DFT results

When ordered Al0.625Ga0.375N (P-4) (under biaxial strain of -3.6% in the (100) plane, other dimensions fixed) is calculated with HSE06@PBE, the theoretical smallest direct gap is 4.569 eV.
We ran PBE on ordered Hf0.6Zr0.4N (R-3m) (-1.5% biaxial strain parallel to (0001)) and found that its lattice constant a is 3.174 Å, its lattice constant c is 40.10 Å, its density is 11.22 g/cm³, its mean distance to the nearest neighbour is 2.247 Å, its shortest distance from Hf to its first shell of neighbours is 2.222 Å and its longest distance from Hf to its first shell of neighbours is 2.271 Å.
When ordered W0.75Mo0.25O3 (Pmm2) (-0.8% biaxial strain parallel to (001)) is calculated with r²SCAN, the energy relative to the unstrained cell is 2.407 meV/atom and the mean in-plane stress, positive in tension is -3.410 GPa.
We ran LDA on CaMnBi2 (P4/nmm) (+1.2% biaxial strain parallel to (100)) and found that its net magnetic moment is 0.00 μB/atom.